DFT results

alpha-Al2O3 (space group R-3c), Mg on Al's site next to a vacancy of Al, charge -1, spin 1/2, about C1 symmetry, nucleus: Al with 6 O at 1.85 to 1.96 Å, 3.98 Å from the atom with the most spin by PBEsol on HSE06 geometries (remark: the ground state is unsure; the isotropic part lacks core polarization) → isotropic ²⁷Al HFCC 5.62 MHz, ²⁷Al dipolar hyperfine coupling b (A_∥ = a_iso + 2b) 2.02 MHz
wurtzite aluminum nitride (space group P63mc), nearest-neighbor V_{N}–C_{N} pair, charge +1, spin 1/2, about Cs symmetry, nucleus: Al with 3 N at 1.83 to 1.85 Å, with the most spin, mean of 2 alike by PBEsol on HSE06 geometries (remark: the isotropic part lacks core polarization) → isotropic ²⁷Al HFCC 63.3 MHz, ²⁷Al dipolar hyperfine coupling b (A_∥ = a_iso + 2b) 11.7 MHz
α-quartz silica, Al_{Si} center, charge 0, spin 1/2, about C1 symmetry, nucleus: Al with 4 O at 1.69 to 1.83 Å, part of the defect, 1.83 Å from the atom with the most spin by DFT-HSE06 (remark: HSE06, which gave the structure, may spread the hole too far; the isotropic part lacks core polarization) → isotropic ²⁷Al HFCC -23.4 MHz, ²⁷Al dipolar hyperfine coupling b (A_∥ = a_iso + 2b) 0.76 MHz